Ru self-interstitial atom diffusing along the Σ5 (310) symmetric [001] tilt grain boundary in RuAl with the CsCl structure by r²SCAN (remark: not checked against measurements) → E_seg relative to the same defect in bulk RuAl (negative = bound) -3.29 eV